Simulation summary

optB88-vdW gives monoclinic Ca2O8Sn3 in C2/m ([010] axis strained uniaxially by -2%) a total energy per atom referenced to zero strain of 2.927 meV per atom and a uniaxial tensile stress (negative in compression) of -3.277 GPa. PBEsol predicts that M'-type O4TaY (-2% (100) biaxial strain) has a total energy per atom referenced to zero strain of 8.731 meV per atom and an average in-plane stress (tensile positive) of -5.942 GPa. PET-OMAD-S (machine-learned potential) gives trigonal Cd2MgS3 in P3m1 (ε_biax = +3.6% in the (0001) plane, all other strains zero) a total energy per atom referenced to zero strain of 24.14 meV per atom and an average in-plane stress (tensile positive) of 4.193 GPa. PET-MAD-S 1.6 (machine-learned potential) gives Al4NPAs2 in P-42m (+2% biaxial strain in the (001) plane) a total energy per atom referenced to zero strain of 6.638 meV per atom and an average in-plane stress (tensile positive) of 2.806 GPa. PBEsol predicts that PbTa2O6 in P4/mmm (+2.25% uniaxial strain along [001]) has a total energy per atom referenced to zero strain of 6.474 meV per atom and a uniaxial tensile stress (negative in compression) of 6.349 GPa. PBEsol gives Mg4ZnO5 in I4/mmm (+2.4% biaxial strain in the (001) plane) a total energy per atom referenced to zero strain of 9.319 meV per atom and an average in-plane stress (tensile positive) of 6.492 GPa. PET-MAD-S 1.6 (machine-learned potential) predicts that tetragonal N5Nb4 in I4/m (+1.6% (001) biaxial strain) has a total energy per atom referenced to zero strain of 8.883 meV per atom and an average in-plane stress (tensile positive) of 7.463 GPa. PET-OMAD-S (machine-learned potential) predicts that hexagonal diamond Si (-2% (11-20) biaxial strain) has a total energy per atom referenced to zero strain of 8.711 meV per atom and an average in-plane stress (tensile positive) of -3.572 GPa. PBEsol gives FrAgCu2Se2 in C2/m (-2% biaxial strain in the (010) plane) a total energy per atom referenced to zero strain of 2.748 meV per atom and an average in-plane stress (tensile positive) of -0.752 GPa. CHGNet 0.3.0 (machine-learned potential) gives Ba2SrLa3Ca6 in I4mm (+1.5% biaxial strain in the (110) plane) a total energy per atom referenced to zero strain of 0.820 meV per atom and an average in-plane stress (tensile positive) of 0.200 GPa. PBEsol+D3(BJ) gives tetragonal MgSe2Zn in P-4m2 (+0.75% [100]/[001] shear strain) a total energy per atom referenced to zero strain of 0.101 meV per atom and a tangential stress of 0.190 GPa. rVV10 predicts that monoclinic GaInSe2Te in Cm (-0.75% (001) biaxial strain) has a total energy per atom referenced to zero strain of 0.929 meV per atom and an average in-plane stress (tensile positive) of -0.697 GPa. rigid-ion Morse (force field) gives normal spinel Al2MgO4 ([110] axis strained uniaxially by +1%) a total energy per atom referenced to zero strain of 0.631 meV per atom and a uniaxial tensile stress (negative in compression) of 2.135 GPa. PET-OMat-S+D3(BJ) (machine-learned potential) gives tetragonal Ca2SSe in P4/mmm (+1.5% (001) biaxial strain) a total energy per atom referenced to zero strain of 4.489 meV per atom and an average in-plane stress (tensile positive) of 1.945 GPa. PBEsol predicts that BeTe in F-43m (+0.5% uniaxial strain along [001]) has a total energy per atom referenced to zero strain of 0.126 meV per atom and a uniaxial tensile stress (negative in compression) of 0.385 GPa. r2SCAN predicts that YSc2AlN4 in Cmmm (+3.6% biaxial strain in the (010) plane, other dimensions held) has a total energy per atom referenced to zero strain of 38.47 meV per atom and an average in-plane stress (tensile positive) of 13.71 GPa. PET-OMat-S (machine-learned potential) predicts that monoclinic Ba4BrI4P in C2/m (-0.8% (100) biaxial strain) has a total energy per atom referenced to zero strain of 0.646 meV per atom and an average in-plane stress (tensile positive) of -0.280 GPa. r2SCAN predicts that trigonal SSeZn2 in P3m1 ([0001] axis strained uniaxially by +0.75%) has a total energy per atom referenced to zero strain of 0.475 meV per atom and a uniaxial tensile stress (negative in compression) of 0.936 GPa. PBEsol gives zinc-blende MgTe ([001] axis strained uniaxially by +1%) a total energy per atom referenced to zero strain of 0.202 meV per atom and a uniaxial tensile stress (negative in compression) of 0.204 GPa. N12 predicts that monoclinic Cd4S3Te in Cm (-1.5% axial strain along [100] at fixed cross-section) has a total energy per atom referenced to zero strain of 2.069 meV per atom and a uniaxial tensile stress (negative in compression) of -1.216 GPa. PET-MAD-S 1.6 (machine-learned potential) gives orthorhombic AlAs2B4Sb3 in Imm2 ([001] axis strained uniaxially by +0.75%) a total energy per atom referenced to zero strain of 0.417 meV per atom and a uniaxial tensile stress (negative in compression) of 1.003 GPa. mBEEF gives Ba2Nb2O7 in C2/m (-1.5% uniaxial strain along [010]) a total energy per atom referenced to zero strain of 0.430 meV per atom and a uniaxial tensile stress (negative in compression) of -0.360 GPa. r2SCAN gives KNa2TlBrCl3 in Pm (-3% biaxial strain in the (001) plane) a total energy per atom referenced to zero strain of 4.974 meV per atom and an average in-plane stress (tensile positive) of -0.983 GPa. BLYP predicts that Mg4SSe3 in Pm-3m (-0.8% uniaxial strain along [110]) has a total energy per atom referenced to zero strain of 0.473 meV per atom and a uniaxial tensile stress (negative in compression) of -0.894 GPa. PBEsol gives rhombohedral FrSe2Y in R-3m (+1.6% axial strain along [11-20] at fixed cross-section) a total energy per atom referenced to zero strain of 1.687 meV per atom and a uniaxial tensile stress (negative in compression) of 1.041 GPa. MACE-MPA-0 (machine-learned potential) gives tetragonal BaGe2PdSi in I4mm (ε_biax = +3% in the (100) plane, all other strains zero) a total energy per atom referenced to zero strain of 17.33 meV per atom and an average in-plane stress (tensile positive) of 3.995 GPa. PET-OMAD-S+D3(BJ) (machine-learned potential) predicts that chalcopyrite BCuSe2 ([001] axis strained uniaxially by -3%) has a total energy per atom referenced to zero strain of 3.528 meV per atom and a uniaxial tensile stress (negative in compression) of -2.308 GPa. PET-OMAD-S (machine-learned potential) predicts that BaSr3Ni4Si4 in I4mm (+0.75% biaxial strain in the (100) plane) has a total energy per atom referenced to zero strain of 11.08 meV per atom and an average in-plane stress (tensile positive) of 0.178 GPa. MACE-MPA-0 (machine-learned potential) gives tetragonal Au2GaY3 in P4/mmm ([100] axis strained uniaxially by +0.75%) a total energy per atom referenced to zero strain of 0.309 meV per atom and a uniaxial tensile stress (negative in compression) of 0.559 GPa. Stillinger-Weber (force field) predicts that orthorhombic Cd3Se2Te3Zn2 in Imm2 (ε_biax = +2% in the (010) plane, all other strains zero) has a total energy per atom referenced to zero strain of 8.341 meV per atom and an average in-plane stress (tensile positive) of 2.243 GPa. SevenNet-0 (machine-learned potential) gives Ca4As2BrI in R-3m (+3% shear strain between [11-20] and [1-100]) a total energy per atom referenced to zero strain of 1.423 meV per atom and a tangential stress of 0.502 GPa. PBEsol gives trigonal Br6LiRb2Rh in P-3m1 ([11-20] axis strained uniaxially by +1%) a total energy per atom referenced to zero strain of 0.200 meV per atom and a uniaxial tensile stress (negative in compression) of 0.216 GPa.